- Pb2GeHgTe4 [Cmmm, No. 65]: LAK average DOS within approximately ±0.2 eV of the Fermi level 0.310 states/eV per atom